Crystal, Symmetry, System, Theory, Remark, Result
Ag2Ga2S3O, C2, -, HSE06 hybrid DFT, -, mean S–neighbor distance (4 nearest neighbors) 2.424 angstrom; mean O–neighbor distance (4 nearest neighbors) 2.190 angstrom
Ni3Al(0001) surface, #194, 8.1 Å thin film, HSE06 hybrid DFT, "doubtful: the cells may be in different spin or electronic states, so their differences needn't come from the stated change", density of states within about 0.2 eV of the Fermi energy 0.263 states/eV per atom; spin polarisation near the Fermi level 8.92 %; maximum atom-resolved spin moment 0.869 μB
In2AlP2As, #156, "Zn_In (site 1 of 4), 1 out of 16", HSE06 hybrid DFT, doubtful, total magnetic moment per cell 0.000 μB; maximum atom-resolved spin moment 0.000 μB
Ti5Ge3, P63/mcm, "Cu substituting for Ge, 1 in 12", r2SCAN meta-GGA, -, density of states within about 0.4 eV of the Fermi energy 0.694 states/eV per atom
Zr6NiCl15, Im-3m, "S substituting for Cl (site 1 of 2), 1 in 30", PET-OMAD-S (machine-learned potential), -, substitution energy E_sub 1.04 eV
Ag2Cu3F8, C2/m, "(110) surface, 10.2 Å film", GGA-PBEsol, -, net spin moment 0.23 μB/atom
PtNiAl2, #119, "Al_Pt[0], 36-atom supercell", GGA-PBEsol, -, density of states within about 0.4 eV of the Fermi energy 0.230 states/eV per atom
TaPd3(001) surface, #11, 9.0 Å thin film, TM, -, density of states within about 0.2 eV of the Fermi energy 0.721 states/eV per atom